Calculated properties

aqueous-phase reaction of HF, aided by H₃O⁺, with the silicon nitride model compound Si(NH₂)(OH)₂-NH₂ to break the Si–N bond, 3 further explicit waters, etchant at 1 mol/L, its parts already together, associative path / PBE0-D3(BJ)/SMD//B3LYP-D4 (remark: this method missed its lab check; the change with temperature is unreliable; ωB97M-V's Si-N barriers are far below those from measured etch rates) / common logarithm of the transition-state theory (TST) rate per bond per second with 1 molar pre-associated etchant at 80 °C: 5.8
cleavage of the Si–Ge bond by aqueous HF₂⁻ in the Si(GeH₃)(OH)₂-GeH₃ cluster model of SiGe, 3 further explicit waters, etchant at 1 mol/L, associative path / LC-ωPBE-D3(BJ)/SMD//B3LYP-D4 (remark: this method missed its lab check; the change with temperature is unreliable; ωB97M-V's barriers for Ge and SiGe are far above those from measured etch rates) / log10 of the pseudo-first-order Eyring rate constant per bond in s⁻¹ at 80 °C and 1 mol/L etchant: 2.1
the aqueous oxidation of the Si-C bond of Si(OH)3-CH3 (a cluster model of a low-k organosilicate) by H2O2, 3 further explicit waters, etchant at 1 mol/L, multistep oxidation / PBE0-D3(BJ)/SMD//B3LYP-D4 (remark: this method missed its lab check; the change with temperature is unreliable) / log10 of the pseudo-first-order Eyring rate constant per bond in s⁻¹ at 80 °C and 1 mol/L etchant: -12.3
the aqueous cleavage of the Si-Si bond of SiH(SiH3)2-SiH3 (a cluster model of silicon) by HCl, 3 further explicit waters, etchant at 1 mol/L, its parts already together, direct path with no adduct / ωB97M-V/C-PCM//B3LYP-D4 (remark: this method missed its lab check; the change with temperature is unreliable) / common logarithm of the transition-state theory (TST) rate per bond per second with 1 molar pre-associated etchant at 80 °C: -10.1
aqueous-phase hydrolysis of the Ti-O linkage by water in the Ti(OH)₃-OTi(OH)₃ cluster representing TiO₂, 3 further explicit waters, in pure water, hydrolysis / r2SCAN-D4/SMD//B3LYP-D4 (remark: this method missed its lab check; the change with temperature is unreliable; the metal has fewer neighbors than in many solids, so may react far more easily than its film; the metal may hold too few waters; ωB97M-V's barriers on metals are below measured ones; forms with a further bridge, which can be much lower, were left out) / log10 of the pseudo-first-order Eyring rate constant per bond in s⁻¹ at 80 °C in pure water: 5.5 / log10 of the pseudo-first-order Eyring rate constant per bond in s⁻¹ at 160 °C in pure water: 5.1
attack of aqueous HF on native silicon oxide (modeled by the Si(OSiH₃)₂(SiH₃)-H cluster) with rupture of the Si–H bond, 3 further explicit waters, etchant at 1 mol/L, associative path / ωB97M-V/C-PCM//B3LYP-D4 (remark: this method missed its lab check; the change with temperature is unreliable) / log10 of the pseudo-first-order Eyring rate constant per bond in s⁻¹ at 80 °C and 1 mol/L etchant: -1.3
aqueous cleavage of the Si-O bond of Si(OH)2-O in the ring Si(OH)2O(SiH2O)3 (a cluster model of SiO2) by HF, 3 further explicit waters, etchant at 1 mol/L, associative path / PBE0-D3(BJ)/SMD//B3LYP-D4 (remark: this method missed its lab check; the change with temperature is unreliable) / log10 of the pseudo-first-order Eyring rate constant per bond in s⁻¹ at 80 °C and 1 mol/L etchant: 2.6
aqueous cleavage of the Si-O bond of Si(OPO(OH)2)(OSiH3)2-OSiH3 (a cluster model of SiO2) by F⁻, 3 further explicit waters, etchant at 1 mol/L, associative path / PBE0-D3(BJ)/SMD//B3LYP-D4 (remark: this method missed its lab check; the change with temperature is unreliable) / log10 of the pseudo-first-order Eyring rate constant per bond in s⁻¹ at 80 °C and 1 mol/L etchant: 8.2
Si nitride Si-N bond cleavage by HF₂⁻ (Si(OH)₃-NHSiH₃ cluster, aqueous phase), 3 further explicit waters, etchant at 1 mol/L, associative path / DLPNO-CCSD(T)/CBS//B3LYP-D4 plus ωB97M-V/SMD solvation (remark: this method missed its lab check; the change with temperature is unreliable; ωB97M-V's Si-N barriers are far below those from measured etch rates) / log10 of the pseudo-first-order Eyring rate constant per bond in s⁻¹ at 80 °C and 1 mol/L etchant: 1.5
HF₂⁻ attack on cluster-modeled low-k organosilicate (SiF₃-CH₃) in water with Si-C bond rupture, 3 further explicit waters, etchant at 1 mol/L, associative path / r2SCAN-D4/SMD//B3LYP-D4 (remark: this method missed its lab check; the change with temperature is unreliable) / log10 of the pseudo-first-order Eyring rate constant per bond in s⁻¹ at 80 °C and 1 mol/L etchant: -2.4
the aqueous cleavage of the Si-O bond of Si(CH3)3-OSiH3 (a cluster model of a low-k organosilicate) by water (helped by H3PO4), 3 further explicit waters, etchant at 1 mol/L, direct path with no adduct / r2SCAN-D4/SMD//B3LYP-D4 (remark: this method missed its lab check; the change with temperature is unreliable) / log10 of the pseudo-first-order Eyring rate constant per bond in s⁻¹ at 80 °C and 1 mol/L etchant: -3.8 / log10 of the pseudo-first-order Eyring rate constant per bond in s⁻¹ at 160 °C and 1 mol/L etchant: -2.5
cleavage of the Si–O bond by aqueous OH⁻ in the Si(OH)₃-OSiF₃ cluster model of SiO₂, 3 further explicit waters, etchant at 1 mol/L, associative path / PBE0-D3(BJ)/SMD//B3LYP-D4 (remark: this method missed its lab check; the change with temperature is unreliable) / log10 of the pseudo-first-order Eyring rate constant per bond in s⁻¹ at 80 °C and 1 mol/L etchant: 4.3
aqueous-phase scission of the indium–oxygen bond in In(OH)F(H₂O)-OIn(OH)₂(H₂O) (a molecular model for In₂O₃) by H₃PO₄, 3 further explicit waters, etchant at 1 mol/L, a path on which the metal first binds the new group / r2SCAN-D4/SMD//B3LYP-D4 (remark: this method missed its lab check; the change with temperature is unreliable; the metal has fewer neighbors than in many solids, so may react far more easily than its film; the metal may hold too few waters; ωB97M-V's barriers on metals are below measured ones; forms with a further bridge, which can be much lower, were left out) / log10 of the pseudo-first-order Eyring rate constant per bond in s⁻¹ at 80 °C and 1 mol/L etchant: 6.4 / log10 of the pseudo-first-order Eyring rate constant per bond in s⁻¹ at 160 °C and 1 mol/L etchant: 7.5
aqueous cleavage of the Si-O bond of Si(OH)3-OB(OH)3⁻ (a cluster model of borosilicate glass) by F⁻, 3 further explicit waters, etchant at 1 mol/L, associative path / LC-ωPBE-D3(BJ)/SMD//B3LYP-D4 (remark: this method missed its lab check; the change with temperature is unreliable; continuum solvation is poor at so high a charge) / log10 of the pseudo-first-order Eyring rate constant per bond in s⁻¹ at 80 °C and 1 mol/L etchant: -2.6
aqueous-phase scission of the silicon–tin bond in SiH₂(OH)-SnH₃ (a molecular model for SiGeSn) by HF, 3 further explicit waters, etchant at 1 mol/L, associative path / r2SCAN-D4/SMD//B3LYP-D4 (remark: this method missed its lab check; the change with temperature is unreliable) / log10 of the pseudo-first-order Eyring rate constant per bond in s⁻¹ at 80 °C and 1 mol/L etchant: 4.0
aqueous cleavage of the Ga-N bond of [Ga(OH)3-NH2]⁻ (a cluster model of GaN in an alkali) by HF with H3O⁺, 3 further explicit waters, etchant at 1 mol/L, its parts already together, a path on which the metal first binds the new group / r2SCAN-D4/SMD//B3LYP-D4 (remark: this method missed its lab check; the change with temperature is unreliable; the metal has fewer neighbors than in many solids, so may react far more easily than its film; the metal may hold too few waters; ωB97M-V's barriers on metals are below measured ones) / common logarithm of the transition-state theory (TST) rate per bond per second with 1 molar pre-associated etchant at 80 °C: 7.9
In(OH)₂(H₂O)-OSi(OH)₃ + OH⁻ reaction in water (In–O bond breaking, In silicate cluster model), 3 further explicit waters, etchant at 1 mol/L, hydrolysis / LC-ωPBE-D3(BJ)/SMD//B3LYP-D4 (remark: this method missed its lab check; the change with temperature is unreliable; the metal has fewer neighbors than in many solids, so may react far more easily than its film; the metal may hold too few waters; ωB97M-V's barriers on metals are below measured ones; forms with a further bridge, which can be much lower, were left out) / log10 of the pseudo-first-order Eyring rate constant per bond in s⁻¹ at 80 °C and 1 mol/L etchant: 9.8
aqueous-phase hydrolysis of the Zr-O linkage by water in the Zr(OH)₃-OZr(OH)₃ cluster representing ZrO₂, 3 further explicit waters, in pure water, hydrolysis / ωB97M-V/C-PCM//B3LYP-D4 (remark: this method missed its lab check; the change with temperature is unreliable; the metal has fewer neighbors than in many solids, so may react far more easily than its film; the metal may hold too few waters; ωB97M-V's barriers on metals are below measured ones; forms with a further bridge, which can be much lower, were left out) / log10 of the pseudo-first-order Eyring rate constant per bond in s⁻¹ at 80 °C in pure water: 2.7 / log10 of the pseudo-first-order Eyring rate constant per bond in s⁻¹ at 160 °C in pure water: 4.4
aqueous-phase reaction of F⁻ with Si(SiH₃)₂F-SiH₃ (Si cluster model) that breaks the Si-Si bond, 3 further explicit waters, etchant at 1 mol/L, associative path / ωB97M-V/C-PCM//B3LYP-D4 (remark: this method missed its lab check; the change with temperature is unreliable) / log10 of the pseudo-first-order Eyring rate constant per bond in s⁻¹ at 80 °C and 1 mol/L etchant: 1.6
aqueous Si–Ge oxidation reaction between H₂O₂ and the Si(GeH₃)₂(OH)–GeH₃ molecular cluster model of SiGe, 3 further explicit waters, etchant at 1 mol/L, multistep oxidation / LC-ωPBE-D3(BJ)/SMD//B3LYP-D4 (remark: this method missed its lab check; the change with temperature is unreliable; ωB97M-V's barriers for Ge and SiGe are far above those from measured etch rates) / log10 of the pseudo-first-order Eyring rate constant per bond in s⁻¹ at 80 °C and 1 mol/L etchant: -5.0
aqueous cleavage of the Hf-N bond of Hf(NH2)3-NHHf(NH2)3 (a cluster model of a nitrogen-rich nitride of Hf) by HF2⁻, 3 further explicit waters, etchant at 1 mol/L, a path on which the metal first binds the new group / r2SCAN-D4/SMD//B3LYP-D4 (remark: this method missed its lab check; the change with temperature is unreliable; the metal has fewer neighbors than in many solids, so may react far more easily than its film; the metal may hold too few waters; ωB97M-V's barriers on metals are below measured ones; forms with a further bridge, which can be much lower, were left out) / log10 of the pseudo-first-order Eyring rate constant per bond in s⁻¹ at 80 °C and 1 mol/L etchant: 6.0
the aqueous cleavage of the Ga-P bond of Ga(OH)2(H2O)-PH2 (a cluster model of GaP) by acid hydrolysis with H3O⁺, no further explicit waters, etchant at 1 mol/L, hydrolysis / DLPNO-CCSD(T)/CBS//B3LYP-D4 plus ωB97M-V/SMD solvation (remark: this method missed its lab check; the change with temperature is unreliable; the metal has fewer neighbors than in many solids, so may react far more easily than its film; the metal may hold too few waters; with so few waters the separated reactants lie too high, so the etchant seems too reactive; ωB97M-V's barriers on metals are below measured ones) / log10 of the pseudo-first-order Eyring rate constant per bond in s⁻¹ at 80 °C and 1 mol/L etchant: 0.0 / log10 of the pseudo-first-order Eyring rate constant per bond in s⁻¹ at 160 °C and 1 mol/L etchant: 2.3
Al–N bond cleavage in Al(OH)₂(H₂O)-NHAl(OH)₂(H₂O) (a cluster model of AlN) by Cl⁻ in aqueous solution, 3 further explicit waters, etchant at 1 mol/L, a path on which the metal first binds the new group / PBE0-D3(BJ)/SMD//B3LYP-D4 (remark: this method missed its lab check; the change with temperature is unreliable; the metal has fewer neighbors than in many solids, so may react far more easily than its film; the metal may hold too few waters; ωB97M-V's barriers on metals are below measured ones; forms with a further bridge, which can be much lower, were left out) / log10 of the pseudo-first-order Eyring rate constant per bond in s⁻¹ at 80 °C and 1 mol/L etchant: 3.5
the aqueous cleavage of the Ge-O bond of Ge(OH)2F-OGe(OH)3 (a cluster model of GeO2) by HF with H3O⁺, 3 further explicit waters, etchant at 1 mol/L, its parts already together, associative path / ωB97M-V/C-PCM//B3LYP-D4 (remark: this method missed its lab check; the change with temperature is unreliable) / common logarithm of the transition-state theory (TST) rate per bond per second with 1 molar pre-associated etchant at 80 °C: 6.2